First-principles data

Ag₁₆Cu₈IrO₄(PO₄)₇ (P1) by r2SCAN => rigidity modulus 19 GPa, modulus of elasticity 51 GPa
Pr₂CoAl₄Si₂ (I4/mmm) by r2SCAN => rigidity modulus 70 GPa, modulus of elasticity 168 GPa
Nb8Os (I4/mmm) by r2SCAN => rigidity modulus 48 GPa, modulus of elasticity 134 GPa
K2Ti8O17 (C2/m) by r2SCAN+U => rigidity modulus 49 GPa, modulus of elasticity 128 GPa
Ag₂CuSbS₄ (I4̄2m) by r2SCAN => rigidity modulus 18 GPa, modulus of elasticity 48 GPa
InGaTe (P2₁/m) by r2SCAN+rVV10 => rigidity modulus 17 GPa, modulus of elasticity 44 GPa
Ba₆Y₂Al₄O₁₅ (P2/c) by r2SCAN => rigidity modulus 59 GPa, modulus of elasticity 150 GPa [expt.: Ba6Y2Al4O15 (phase not stated): shear modulus = 52.9 GPa (ceramic), Young's modulus = 132.7 GPa (ceramic)]
Ag8Hg16In7MoSe32 (P1) by r2SCAN+rVV10 => rigidity modulus 11 GPa, modulus of elasticity 30 GPa